| Crystal | Space group | System | Functional | Remark | Substitution energy [eV] |
|---|---|---|---|---|---|
| Al₄CoIr₂Ni | P4/mmm, tetragonal | substitutional Au on the Ni site (Au_Ni), substitution level 1/4 | r²SCAN+rVV10 | - | 0.95 |
| Cd2SeTe | Pmc21 | Sb substituting for Se, 1 in 8 | LDA | doubtful: it includes the strain energy of another functional's geometry | 1.96 |
| HfPt3Pd4 | C2/m | Mn substituting for Hf, 1 in 4 | r2SCAN | - | 2.53 |
| Y2CdSe4 | I41/amd | Cl substituting for Se, 1 in 16 | N12 | doubtful: it includes the strain energy of another functional's geometry | -0.31 |
| CuPd₂Sn | P4/mmm, tetragonal | substitutional As on the Sn site (As_Sn), substitution level 1/8 | r²SCAN+SOC | doubtful: it includes the strain energy of another functional's geometry | 0.90 |
| Ba2CaAl2As4 | P-1 | Sn substituting for Al, 1 in 8 | MACE-MPA-0+D3(BJ) (machine-learned potential) | - | 1.02 |
| alpha-germanium(II) telluride | R3m, rhombohedral | substitutional Sn on the Ge site (Sn_Ge), substitution level 1/27 | r²SCAN+SOC | doubtful: it includes the strain energy of another functional's geometry | -0.34 |
| PbS₂Sn | R-3m, rhombohedral | substitutional Sb on the Sn site (Sb_Sn), substitution level 1/7 | HSE06 | doubtful | 1.21 |
| Hf₃Se₅Te₃Zr | P1, triclinic | substitutional Ti on the Hf site (Ti_Hf) (next to 4 Se and 2 Te), substitution level 1/6 | HSE06+D3(BJ) | - | 0.83 |
| Ga₂RuV₅ | P-4m2, tetragonal | substitutional Nb on the vanadium site (Nb_V) (site 1 of 2), substitution level 1/20 | PET-OMat-S (machine-learned potential) | - | 0.41 |
| PtRh₇ | Fm-3m, cubic | substitutional Co on the Pt site (Co_Pt), substitution level 1/4 | SevenNet-l3i5 (machine-learned potential) | - | 0.18 |
| MoSSe₃W | - | substitutional In on the W site (In_W) in a sheet, substitution level 1/6 | r2SCAN | - | 3.87 |
| Br₂ClCs₄H | P2/m, monoclinic | substitutional S on the Cl site (S_Cl), substitution level 1/4 | HSE06 | - | 3.26 |
| ordered Ga₀.₅Al₀.₅Te | P-6m2, hexagonal | substitutional Zn on the Ga site (Zn_Ga), substitution level 1/8 | HSE06+D3(BJ) | doubtful: it includes the strain energy of another functional's geometry | 0.60 |
| Sr3Pd | Cmcm | Hf substituting for Sr (14-fold site), 1 in 18 | optB88-vdW | doubtful: it includes the strain energy of another functional's geometry | 1.76 |
| InPt₃ | C2/m, monoclinic | substitutional Ge on the In site (Ge_In), substitution level 1/8 | PBEsol | - | 0.71 |
| anatase titanium(IV) oxide | I4₁/amd, tetragonal | substitutional P on the Ti site (P_Ti), substitution level 1/10 | r2SCAN | - | 5.33 |
| ordered Sn₀.₄Ge₀.₂Si₀.₄ | C2/m, monoclinic | substitutional In on the Ge site (In_Ge), substitution level 1/6 | SOGGA11 | doubtful: it includes the strain energy of another functional's geometry | 0.80 |
| In3B2As4Sb | P1 | S substituting for As (site 2 of 4), 1 in 16 | PET-OMat-S (machine-learned potential) | - | -0.70 |
| Hf₂SSe₅Ti | P3m1, trigonal | substitutional As on the S site (As_S), substitution level 1/4 | LDA | doubtful: it includes the strain energy of another functional's geometry | 2.39 |
| AgInTe2 | I-42d | Hf substituting for In, 1 in 8 | vdW-DF2 | doubtful: it includes the strain energy of another functional's geometry | -0.27 |
| Ni5InP | P4/mmm | Sb substituting for P, 1 in 4 | HSE06 | - | 2.20 |
| BaS₂Tl₂ | R-3m, rhombohedral | substitutional Cd on the Tl site (Cd_Tl), substitution level 1/14 | BEEF-vdW | doubtful: it includes the strain energy of another functional's geometry | 0.87 |
| Ga₄HgP₄Se | Cm, monoclinic | substitutional As on the P site (As_P) (site 1 of 4), substitution level 1/12 | r²SCAN+D3(BJ)-ATM+SOC | - | 0.11 |
| Ga8P2As3Sb3 | Pm | Ge substituting for Ga (site 1 of 8), 1 in 16 | PBEsol | doubtful | 1.05 |
| β-gallium monoselenide | - | substitutional Au on the Ga site (Au_Ga), substitution level 1/16 | PET-OMat-S+D3(BJ) (machine-learned potential) | - | 2.15 |
| ordered Hf₀.₅Ti₁.₅Al | P-3m1, trigonal | substitutional Ta on the Hf site (Ta_Hf), substitution level 1/6 | PBEsol | - | 0.15 |
| trirutile-type magnesium ditantalate | - | substitutional Sc on the Ta site (Sc_Ta), substitution level 1/8 | LDA | doubtful: it includes the strain energy of another functional's geometry | 3.68 |
| As₃SbSi₂Zn₂ | C2, monoclinic | substitutional Se on the Sb site (Se_Sb), substitution level 1/4 | PET-MAD-S 1.6+D3(BJ) (machine-learned potential) | - | -0.50 |
| ordered Mg₀.₇₅Hg₀.₂₅Te | P-43m, cubic | substitutional Se on the Te site (Se_Te), substitution level 1/16 | SevenNet-l3i5+D3(BJ) (machine-learned potential) | - | -0.56 |
| Hf2MoPt | Fm-3m | Ag substituting for Pt, 1 in 8 | LAK | doubtful: it includes the strain energy of another functional's geometry | 3.32 |
| silver tetrathioarsenate | Pmn2₁, orthorhombic | substitutional Nb on the Ag site (Nb_Ag) (site 2 of 2), substitution level 1/12 | LDA | doubtful: it includes the strain energy of another functional's geometry | -1.63 |